Mn2Ir (space group Cmcm) by r2SCAN -> energy gain of noncollinear order over the lowest collinear state 11.9 meV per magnetic atom, frozen-geometry noncollinear (NCL) energy gain 6.5 meV per magnetic atom, stabilisation energy of non-coplanar magnetic order with respect to the lowest-energy planar or collinear order 0.0 meV per magnetic atom, stabilization energy of the most stable spin configuration found, collinear or not, relative to the trial's own configuration 11.9 meV per magnetic atom, angle between moments on the nearest non-collinearly aligned neighbours 157 degrees, resultant moment per magnetic site with spin orientations relaxed 0.00 μB